Simulation summary

crystal & case & theory & remark & result \\
\hline
non-crystalline La₂Si₂O₇ & reaction La-O + H2S → La-SH + H-O of one molecule with one La-O bond, at one 2.64 Å bond picked for a low transition state and for a low product, with the attacked La bonded to 9 O, and the leaving O to 3 La at angles of 95° and 138° to the bond, with the molecule beside it, before it reacts & r2SCAN+rVV10 & a learned potential made the glass; other bonds change too & Bader charge on the attacked La atom 2.22 e; Bader charge on the leaving O atom -1.30 e; Bader charge of the molecule-derived S -0.21 e; Bader charge on the transferred H atom 0.12 e \\
amorphous LaAlO3 & reaction La-O + HBr → La-Br + H-O of one molecule with one La-O bond, at one 2.36 Å bond picked as typical, with the attacked La bonded to 8 O, and the leaving O to 4 La at angles of 106°, 106° and 112° to the bond, in the product & r2SCAN+rVV10 & a learned potential made the glass; other bonds change too; the molecule falls apart with no barrier; the attacked bond doesn't fully break & Bader charge on the attacked La atom 2.16 e; Bader charge on the leaving O atom -1.38 e; Bader charge of the molecule-derived Br -0.72 e; Bader charge on the transferred H atom 0.60 e \\
non-crystalline La₂Hf₂O₇ & reaction La-O + NH3 → La-NH2 + H-O of one molecule with one La-O bond, single 2.43 Å bond chosen for a low TS, attacked La in LaO_5 coordination, leaving O in OHf_1La_2 coordination with angles of 118° and 129° to the bond, in the product & r2SCAN+rVV10 & a learned potential made the glass; other bonds change too; the attacked bond doesn't fully break & Bader charge on the attacked La atom 2.13 e; Bader charge on the leaving O atom -1.32 e; Bader charge of the molecule-derived N -1.40 e; Bader charge on the transferred H atom 0.61 e \\